Computed values

Task: estimate the transition-state theory on ωB97M-V//r2SCAN+rVV10 result for the reaction O-H* + Hf(NEtMe)4 → O-Hf(NEtMe)3* + HNEtMe (Hf(NEtMe)4 = tetrakis(ethylmethylamido)hafnium) at a full inhibitor layer of acetic acid (bound by AcOH + OH* → C2H3O2* + H2O; 3.4 per nm²) on amorphous SiO2 with 4.1 OH per nm² (1.45 nm² cell, gas at 10 Pa) (remark: not checked against measurements; from a constrained structure, not a true saddle; one patch of a glass that a learned potential made; the slab has a lower form; with estimated vibrations).
Answer: activation energy of the reaction from the adsorbed state, from the local Arrhenius slope at 250 °C 0.56 eV, log10(k/s⁻¹) from the adsorbed state at 250 °C 7.7, log10(k$_{rev}$/s⁻¹) at 250 °C 2.8 and log10 of the reactive sticking coefficient at 250 °C -7.7

Task: estimate the transition-state theory on HSE06-D3(BJ)//r2SCAN+rVV10 result for the reaction N-H* + Ru(cymene)(chd) → N-Ru(cymene)(chd·H)* (Ru(cymene)(chd) = (1,3-cyclohexadiene)(p-cymene)ruthenium) at a full inhibitor layer of acetic acid (bound by AcOH + NH2* → C2H3O2* + NH3; 4.3 per nm²) on amorphous Si$_3$N$_4$ film surface with NH$_2$ and NH site densities of 4.3 and 4.3 nm⁻², respectively (1.16 nm² supercell, gas pressure 10 Pa) (remark: not checked against measurements; a spectator ligand has slipped on or left its metal; its edge-sharing tetrahedra may be unusually reactive; one patch of a glass that a learned potential made; the slab has a lower form; with estimated vibrations).
Answer: activation energy of the reaction from the adsorbed state, from the local Arrhenius slope at 250 °C 3.11 eV, log10(k/s⁻¹) from the adsorbed state at 250 °C -15.7, log10(k$_{rev}$/s⁻¹) at 250 °C 5.0 and log10 of the site-normalised forward rate (s⁻¹) at 250 °C, reverse step neglected -22.1